Simulation summary

Within rev-vdW-DF2, the dissociation step *CNH → *NH + *C on the (110) facet of Mo is found to have a C–N distance in the transition state, breaking bond of 1.84 Å, a ν_imag of the transition state (magnitude, slab frozen) of 536 cm-1, a net Bader charge on the adsorbate in the activated complex of -1.53 e and a zero-point vibrational energy correction to the forward reaction barrier of -0.06 eV.
Within RPBE ΔSCF on r2SCAN+rVV10 geometries, an O atom (bonded to C, and to 2 Ru of the surface) of intact adsorbed MeCHO on clean (0001) surface of ruthenium (0.99 nm⁻² coverage) (remark: not checked against measurements; at best metastable, as a reacted form is lower) is found to have a core-level O 1s binding-energy shift (relative to O bonded to C in gaseous MeCHO, after adding the adsorbate-free surface's work function) of -2.59 eV.